Simulation summary

Crystal, Method, Remark, Highest phonon wavenumber at q = 0 (without LO–TO splitting) [cm^-1]
Heusler LuPd2Sn, MACE-MPA-0 (machine-learned potential), without LO-TO splitting, 133